{"compound": "BaAlGe", "space_group": "P-6m2", "method": "r²SCAN", "bulk modulus [GPa]": 48}
{"compound": "SnGeGaSb3Te8", "space_group": "Pm", "system": "uniaxial [010] strain of +2.4%, laterally clamped", "method": "DFT-LDA", "calculated band gap [eV]": 0.0}
{"compound": "Al3Ga2P4As", "space_group": "R3m", "method": "LAK", "mean electron effective mass [electron masses]": 0.39}
{"compound": "Tl2TeCl6", "space_group": "Fm-3m", "method": "DFT-LDA", "hole mass (harmonic mean over directions) [m_e]": 5.334}